Crystal; Space group; Theory; Result
Ca₂Ge₄Pt₃Ta; P4̄m2, no. 115; DFT-r2SCAN; "imaginary dielectric function ε2 (interband only) at 3 eV 9.8; imaginary dielectric function ε2 (interband only) at 5 eV 9.2"
Ti2MoSn; P4/mmm; DFT-r2SCAN; "imaginary dielectric function ε2 (interband only) at 3 eV 24; imaginary dielectric function ε2 (interband only) at 5 eV 12"
rhombohedral molybdenum diboride; -; DFT-r2SCAN; "imaginary dielectric function ε2 (interband only) at 3 eV 15; imaginary dielectric function ε2 (interband only) at 5 eV 12"
Ca₂Ge₃MgPt₄; P4̄m2, no. 115; DFT-r2SCAN; "imaginary dielectric function ε2 (interband only) at 3 eV 7.4; imaginary dielectric function ε2 (interband only) at 5 eV 6.2"
Rh₃SiSr₂; R3̄m, no. 166; DFT-r2SCAN; "imaginary dielectric function ε2 (interband only) at 0.5 eV 26; imaginary dielectric function ε2 (interband only) at 0.75 eV 35; imaginary dielectric function ε2 (interband only) at 1 eV 30; imaginary dielectric function ε2 (interband only) at 1.25 eV 27; imaginary dielectric function ε2 (interband only) at 1.5 eV 26; imaginary dielectric function ε2 (interband only) at 2 eV 21"
CCo₂GaMn; P4/mmm, no. 123; DFT-r2SCAN; "imaginary dielectric function ε2 (interband only) at 0.5 eV 45; imaginary dielectric function ε2 (interband only) at 0.75 eV 32; imaginary dielectric function ε2 (interband only) at 1 eV 25; imaginary dielectric function ε2 (interband only) at 1.25 eV 23; imaginary dielectric function ε2 (interband only) at 1.5 eV 19; imaginary dielectric function ε2 (interband only) at 2 eV 18"
HfRhZr; I4mm, no. 107; DFT-r2SCAN; "imaginary dielectric function ε2 (interband only) at 3 eV 16; imaginary dielectric function ε2 (interband only) at 5 eV 9.3"
Sc6Ru5Pt; Immm; DFT-r2SCAN; "imaginary dielectric function ε2 (interband only) at 3 eV 12; imaginary dielectric function ε2 (interband only) at 5 eV 13"